Task: estimate the SevenNet-0 (machine-learned potential) result for SrReTeO6 in P312.
Answer: lowest ω_opt(Γ) (< 0 if imaginary) -179.6 cm-1

Q: What does PBEsol give for CaAg6Ge2 in P4/mmm?
A: The lowest ω_opt(Γ) (< 0 if imaginary) is 62.44 cm-1.

Task: estimate the PET-OMat-S (machine-learned potential) result for ordered Hf0.8Zr0.2Ni in P4/mmm.
Answer: lowest ω_opt(Γ) (< 0 if imaginary) 30.44 cm-1

Q: What does MACE-MPA-0 (machine-learned potential) give for Cd3SnS2Se2 in Pmm2?
A: The lowest ω_opt(Γ) (< 0 if imaginary) is -45.56 cm-1.

Task: estimate the r2SCAN result for CoAu2In2 in P3m1.
Answer: lowest ω_opt(Γ) (< 0 if imaginary) 68.63 cm-1

Q: What does SevenNet-0 (machine-learned potential) give for ScHfNi4Si2 in Amm2?
A: The lowest ω_opt(Γ) (< 0 if imaginary) is 61.91 cm-1.

Q: What does EAM (force field) give for Fe6CoPtNi4 in Amm2?
A: The lowest ω_opt(Γ) (< 0 if imaginary) is 71.40 cm-1.

Q: What does HISS give for TaPd2Au in I4/mmm?
A: The lowest ω_opt(Γ) (< 0 if imaginary) is 113.7 cm-1.

Task: estimate the MACE-MPA-0 (machine-learned potential) result for CuNiPt6 in I4/mmm.
Answer: lowest ω_opt(Γ) (< 0 if imaginary) 71.35 cm-1

Q: What does MACE-MPA-0 (machine-learned potential) give for AlPb2NbO6 in Amm2?
A: The lowest ω_opt(Γ) (< 0 if imaginary) is 38.49 cm-1.

Q: What does LDA give for NaAlSe2 in P-3m1?
A: The lowest ω_opt(Γ) (< 0 if imaginary) is 126.2 cm-1, the relative permittivity ε_r (electronic contribution, averaged over directions) is 6.632, the zero-frequency electronic refractive index (directional average) is 2.575 and the signed birefringence (n_ε − n_ω) is -0.320.

Q: What does PET-OMat-S (machine-learned potential) give for Au2CuSn in Fm-3m (under 6 GPa)?
A: The lowest ω_opt(Γ) (< 0 if imaginary) is 84.82 cm-1.

Task: estimate the PET-OMat-S (machine-learned potential) result for V4Mo3Rh in P4/mmm.
Answer: lowest ω_opt(Γ) (< 0 if imaginary) 63.97 cm-1

Q: What does SevenNet-0 (machine-learned potential) give for RbReF6 in Fm-3m?
A: The lowest ω_opt(Γ) (< 0 if imaginary) is 25.16 cm-1.

Q: What does PET-OMat-S (machine-learned potential) give for YPd2Sn2 in P4/nmm?
A: The lowest ω_opt(Γ) (< 0 if imaginary) is 30.37 cm-1.

Task: estimate the PET-OMat-S+D3(BJ) (machine-learned potential) result for Y3Sc2Al2N7 in I4/mmm.
Answer: lowest ω_opt(Γ) (< 0 if imaginary) -262.0 cm-1

Q: What does HSE06 give for Mn2Li3Au3 in Pmmm (remark: not the ground state)?
A: The lowest ω_opt(Γ) (< 0 if imaginary) is 30.92 cm-1.

Task: estimate the r2SCAN result for Mg3Cd3Se4Te2 in P3m1.
Answer: lowest ω_opt(Γ) (< 0 if imaginary) 20.16 cm-1

Task: estimate the MACE-MPA-0 (machine-learned potential) result for SrTiNiAs2 in I-4m2.
Answer: lowest ω_opt(Γ) (< 0 if imaginary) 83.46 cm-1

Q: What does PET-OMat-S (machine-learned potential) give for Ca2PdZn2 in Immm?
A: The lowest ω_opt(Γ) (< 0 if imaginary) is 61.83 cm-1.

Q: What does PET-MAD-S 1.6 (machine-learned potential) give for NbGaF3 in Pm-3m?
A: The lowest ω_opt(Γ) (< 0 if imaginary) is -57.28 cm-1.

Q: What does MACE-MPA-0 (machine-learned potential) give for Pt6Mn5Al in C2/m (remark: not the ground state)?
A: The lowest ω_opt(Γ) (< 0 if imaginary) is 52.67 cm-1.

Task: estimate the SevenNet-l3i5 (machine-learned potential) result for WNbPt2 in Cmmm.
Answer: lowest ω_opt(Γ) (< 0 if imaginary) 20.36 cm-1

Task: estimate the PBEsol result for O3-LiCrO2 (-0.8% [0001] uniaxial strain) (remark: not the ground state).
Answer: lowest ω_opt(Γ) (< 0 if imaginary) 237.4 cm-1

Task: estimate the PBEsol result for Co2WGe2 in I4/mmm.
Answer: lowest ω_opt(Γ) (< 0 if imaginary) 82.11 cm-1

Task: estimate the PET-OMAD-S (machine-learned potential) result for Na2Zn2AsP in P-4m2.
Answer: lowest ω_opt(Γ) (< 0 if imaginary) 61.05 cm-1

Q: What does MACE-MPA-0 (machine-learned potential) give for 2H-Si0.5Ge0.5?
A: The lowest ω_opt(Γ) (< 0 if imaginary) is 91.36 cm-1.

Task: estimate the PET-OMat-S (machine-learned potential) result for TbPt4Au in F-43m.
Answer: lowest ω_opt(Γ) (< 0 if imaginary) 23.28 cm-1

Task: estimate the PET-MAD-S 1.6+D3(BJ) (machine-learned potential) result for SbO2IF8 in P21/c (at 4 GPa).
Answer: lowest ω_opt(Γ) (< 0 if imaginary) 55.97 cm-1

Q: What does PBEsol give for Sr2Cu2SnGe3 in Amm2?
A: The lowest ω_opt(Γ) (< 0 if imaginary) is 58.01 cm-1.

Q: What does r2SCAN give for BeMg2Se2Te in P3m1?
A: The lowest ω_opt(Γ) (< 0 if imaginary) is 46.48 cm-1.

Task: estimate the PBEsol result for AuGaO2 in P63/mmc (on the lattice of AgGaO2).
Answer: lowest ω_opt(Γ) (< 0 if imaginary) 51.46 cm-1